DFT results

[MACE-MPA-0 (machine-learned potential)] Al₂FeB₂ (P4/mbm, no. 127), cadmium substitutional on aluminum, 1/16 substitution: energy of substitution = 2.82 eV
[GGA-PBEsol] CuNiTe (P4/nmm, no. 129): C33 = 197.3 GPa, C44 = 40.33 GPa, Poisson's ratio from the Hill-averaged bulk and shear moduli = 0.349, longitudinal acoustic velocity (polycrystalline average) = 4.311 km/s, transverse acoustic velocity v_T in polycrystalline form = 2.075 km/s, Debye temperature from elastic constants = 278.6 K
[WC] Ag₂Pt₄SeS₅ (Cm, no. 8) (remark: doubtful: it includes the strain energy of another functional's geometry): excess enthalpy over a mechanical mixture of P3̄m1 Pt₂AgSe₃ and P3̄m1 Pt₂AgS₃ = 3.325 meV atom⁻¹
[GGA-PBEsol] Al₄InRh₅ (P4/mmm, no. 123): bulk modulus K = 201 GPa
[GGA-PBEsol] Co₂Fe₉Mn (P4/mmm, no. 123), chromium substitutional on iron (site 4 of 4), 1/18 substitution (remark: doubtful): lattice parameter a = 3.943 angstrom, lattice parameter c = 8.422 angstrom, average of the 8 shortest interatomic distances from the doping site = 2.420 angstrom, change in cell volume per atom = 0.410 %
[revTPSS] MoWSeTe₃, free-standing 2D crystal (remark: doubtful): conduction band minimum below the vacuum level = 4.03 eV
[r²SCAN] Pt₅ScSi (P4/mmm, no. 123), neutral platinum-on-silicon antisite, 28-atom simulation cell: mean outward NN displacement Δr around the defect = 0.102 angstrom, largest displacement magnitude among host-lattice atoms = 0.107 angstrom
[DFT-LDA] AlCuPtMn(110) surface (F4̄3m, no. 216), d_slab = 10.6 Å: mean density of states in a window of roughly ±0.2 eV centred on E_F = 0.488 states/eV per atom, DOS spin polarization near E_F = -11.57 %, largest local magnetic moment (spin contribution) = 3.688 μB